Calculated properties

When Sr₂CeRuO₆ (space group P2₁/c, No. 14) is calculated with DFT (r2SCAN), the net spin moment is 0.00 Bohr magnetons per atom.